r²SCAN+rVV10//rev-vdW-DF2 run on dissociation step *CHCHCHCC → *CHCHCC + *CH on the (111) facet of Cu (remark: not checked against measurements) finished: reaction energy at infinite separation of the adsorbed species = 1.16 eV
LAK on r²SCAN geometries run on amorphous oxide with a metal composition of In:Ga:Zn = 3:1:1, O atom (bonded to 2 In and 1 Ga; 2.82 Å from the defect) at an O vacancy (charge 0; the missing O was bonded to 3 In; nearest metals In at 1.7 Å, In at 1.8 Å, In at 2.2 Å, In at 3.2 Å and Ga at 3.6 Å) (remark: such values missed their lab check; a learned potential made the glass) finished: ¹⁷O quadrupole coupling C_Q (eQV_zz/h) = 3.60 MHz
DFT-PBEsol run on tetragonal TiAl (space group P4/mmm, #123), chemical (antisite) disorder, degree of long-range order η = 0.49, 1 for perfect order, 0 for a random alloy finished: shortest Al–Al distance = 2.72 Å, minimum Al–Ti nearest-neighbor distance = 2.67 Å, shortest Ti–Ti distance = 2.68 Å
DFT-r2SCAN run on cubic CaF2 (space group Fm-3m, #225), (1 1 0) slab, CaF2-type, F site 1.95 Å beneath the outermost atom of a 15.4 Å slab, each surface terminated by Ca and F, cut across a 1.92 Å interplanar gap, relaxed in a 1×1 surface unit cell finished: outward displacement from the ideal bulk position = -0.02 Å, lateral displacement relative to the bulk-terminated position = 0.01 Å, Bader charge = -0.84 e, minimum F-Ca distance = 2.245 Å